{"formula": "hexagonal cobaltous oxide", "xc": "r²SCAN+U", "average frequency weighted by the Co partial VDOS [cm-1]": 200, "average frequency weighted by the O partial VDOS [cm-1]": 442}
{"formula": "lanthanum gallium phosphide La2GaP", "sg": "Cmcm", "xc": "DFT-r2SCAN", "highest phonon energy ħω_max [meV]": 32}
{"formula": "bismuth niobium oxide BiNb3O9", "sg": "P2_1/m", "case": "mobile electrons", "xc": "r²SCAN+SOC", "S (900 K, doping 1e+18 cm⁻³) [uV/K]": -751, "S (900 K, doping 1e+19 cm⁻³) [uV/K]": -553, "S (900 K, doping 1e+20 cm⁻³) [uV/K]": -356, "S (900 K, doping 1e+21 cm⁻³) [uV/K]": -165}
{"formula": "Ga2SrAs2O7", "sg": "R32", "xc": "DFT-r2SCAN", "peak electromechanical coupling k² of the shear thickness mode [%]": 0.5, "highest transverse thin-film piezoelectric coefficient e31,f [C m⁻²]": 0.20, "highest figure of merit for piezoelectric energy harvesting [GPa]": 0.41}